First-principles data

We ran PBEsol ΔSCF on r2SCAN+rVV10 geometries on an S atom (in OS; bonded to O, and to 2 O of the surface) of reacted SOCl2 (split into OS (on O and Zr), HCl (with H from the slab, on Zr) and Cl (on Zr)) on (-111)-oriented monoclinic ZrO2 after surface hydroxylation (4.5 × 10¹⁴ OH/cm² in bridging sites) (coverage 0.75 per nm²) (remark: not checked against measurements; other products may be lower) and found that its core-level S 2p3/2 binding-energy shift (relative to S bonded to O and 2 Cl in gaseous SOCl2) is -2.25 eV.